DFT results

compound, case, method, remark, result
SiCl4 on the fully Si–OH terminated Si(111) surface, "coverage 0.87 per nm², intact", CCSD(T)-corrected RPA+rSE//r2SCAN+rVV10, not checked against measurements; an idealized termination, "E_slab+ads − E_slab − E_ads,free -0.31 eV"
"BuNH2 adsorbed on hydroxylated monoclinic HfO2(-111), with 2.3 terminal OH and 2.3 bridging OH per nm²", "coverage 0.76 per nm², intact", r2SCAN+rVV10, not checked against measurements, "E_slab+ads − E_slab − E_ads,free -1.76 eV"
CH3NCO(ads) on Ru(10-11), -, optB88-vdW//rev-vdW-DF2, the same calculation in rev-vdW-DF2 missed its lab check, "chemisorption or physisorption energy (negative if bound) -2.14 eV; energy of formation from CH4(g), NH3(g), H2O(g) and H2(g) 1.44 eV"
WCl5 adsorbed on β-Si3N4(0001) with 6.0 F and 6.0 NH per nm², "coverage 0.67 per nm², intact", RPBE-D3//r2SCAN+rVV10, not checked against measurements, "E_slab+ads − E_slab − E_ads,free -0.49 eV"
atomic S adsorbed on α-cristobalite SiO2(101) with 2.4 OSiMe3 and 2.4 OH per nm², coverage 0.61 per nm², r2SCAN+rVV10, "not checked against measurements; distant slab atoms move, so it may depend on the cell's size; one of several forms of this termination; at best metastable, as a reacted form is lower in r2SCAN+rVV10", "E_slab+ads − E_slab − E_ads,free -0.66 eV"
MoO2 adsorbed on Mo(110) precovered with 16.9 Si per nm², 1.12 nm² cell, r2SCAN+rVV10//rev-vdW-DF2, the same calculation in rev-vdW-DF2 missed its lab check on clean surfaces, chemisorption or physisorption energy (negative if bound) -4.98 eV
Ni(acac)2 adsorbed on Ni/Si-terminated NiSi(111) precovered with 1.3 acac per nm², "1.54 nm² cell, acac: acetylacetonate", r2SCAN+rVV10//rev-vdW-DF2, the same calculation in rev-vdW-DF2 missed its lab check on clean surfaces, chemisorption or physisorption energy (negative if bound) -1.95 eV
HCHO adsorbed on clean cubic TaN(100) (distorted), "coverage 0.65 per nm², intact", rev-vdW-DF2, "the same calculation in r2SCAN+rVV10 missed its lab check; the thin slab distorts; the surface is metastable, as it has a lower form", "E_slab+ads − E_slab − E_ads,free -2.42 eV"
atomic Cl adsorbed on Ir(111) precovered with 16.5 Si per nm², 1.03 nm² cell, optB88-vdW//rev-vdW-DF2, the same calculation in rev-vdW-DF2 missed its lab check on clean surfaces; the layer has a lower arrangement that the search missed; the layer is metastable, chemisorption or physisorption energy (negative if bound) -3.80 eV; ΔΔE_ads vs. clean surface (positive = weaker binding) -0.68 eV
Ru(acac)3 adsorbed on amorphous Al2O3 with 7.2 OH per nm², "coverage 0.45 per nm², intact", rev-vdW-DF2//r2SCAN+rVV10, "not checked against measurements; partly dissociated, with a bond stretched by over 18%; one small patch, and a learned potential made the glass; the surface is metastable, as it has a lower form; a bond of the surface opens", "E_slab+ads − E_slab − E_ads,free -1.68 eV"
"MgCp2 adsorbed on TiN(111), with a full layer of NH in the places of the next N", "coverage 1.08 per nm², intact", r2SCAN+rVV10, not checked against measurements; an idealized termination, "E_slab+ads − E_slab − E_ads,free -0.57 eV"
adsorbate cyclo[C(CHCH3)CHCHCHCH] on a NiAl(110) slab with Al and Ni both in the terminating layer, -, rev-vdW-DF2, this method missed its lab check, chemisorption or physisorption energy (negative if bound) -1.34 eV; reaction energy of formation from gaseous CH4 and gaseous H2 6.94 eV